DFT results

low-cristobalite SiO2 (101) facet terminated by single silanols at 4.9/nm², N atom (in C6H16NSi; bonded to 2 C and Si; accepting an H bond from O) of the adsorbed product of the step O-H* + SiMe3(NEt2) → O-SiMe2(NEt2)* + CH4, coverage 0.61 per nm² / HSE06 ΔSCF on r2SCAN+rVV10 geometries (remark: not checked against measurements; the product may have lower forms) / core-level N 1s binding-energy shift (relative to N bonded to 2 C and Si in gaseous SiMe3(NEt2)) 0.83 eV
β-Si3N4(0001) with 6.0 NH2 and 6.0 NH per nm², N atom (in Cl2H2NZr; bonded to 2 H and Zr) of the adsorbed product of the step N-ZrCl3* + NH3 → N-ZrCl2(NH2)* + HCl (earlier: ZrCl4 binds at N-H and loses Cl as HCl), coverage 0.67 per nm² / r2SCAN ΔSCF on r2SCAN+rVV10 geometries (remark: not checked against measurements; the product may have lower forms) / ΔBE(N 1s) vs. gas-phase NH3 (reference N bonded to 3 H) -4.64 eV / N 1s binding-energy shift excluding final-state relaxation, relative to N coordinated to 3 H in gaseous NH3 -1.75 eV / electronic relaxation part of the nitrogen 1s XPS shift, referenced to N attached to 3 H in NH3 vapour -2.89 eV